crystal; space group; method; remark; magnetization M [Bohr magnetons per atom]
In6Zn3Pt2Ba; P6/mmm; r²SCAN; -; 0.00
ScNa3Br6; P2_1/c; r²SCAN; -; 0.00
DyNa3Cl6; P2_1/c; r2SCAN+rVV10; 4f moments left out; 0.00
Be4VC3; R-3m; r²SCAN; the magnetic order is undecided; 0.09